Task: estimate the hybrid DFT (HSE06) result for Sr2Sn2ZnCdSb4 [Cm] (remark: doubtful: it includes the strain energy of another functional's geometry).
Answer: formation energy referenced to the Cmc21 phases of SrSnZnSb2 and SrSnCdSb2 3.482 meV per atom